We ran PBEsol on the Σ7 (321)[-111] symmetric tilt grain boundary in bcc W (pulled along its normal at 0 K with the lateral lattice held, 60-site bicrystal 5.5 Å across at its narrowest with boundaries 13 Å apart, 450 eV cutoff, strain counted from the clean bicrystal's length, tension positive) and found that its normal stress (at 0% strain) is -0.1 GPa, its normal stress (at 3% strain) is 12.0 GPa, its normal stress (at 6% strain) is 21.9 GPa, its normal stress (at 9% strain) is 29.3 GPa, its normal stress (at 10.5% strain) is 32.1 GPa and its normal stress (at 11.25% strain) is 33.1 GPa.

We ran PBEsol on the Σ3 (111)[1-10] symmetric tilt grain boundary in bcc Mo (pulled along its normal at 0 K with the lateral lattice held, 30-site bicrystal 4.5 Å across at its narrowest with boundaries 14 Å apart, 520 eV cutoff, strain counted from the clean bicrystal's length, tension positive) (remark: not fully relaxed) and found that its normal stress (at 23.25% strain) is 27.6 GPa and its normal stress (at 24% strain) is 27.0 GPa.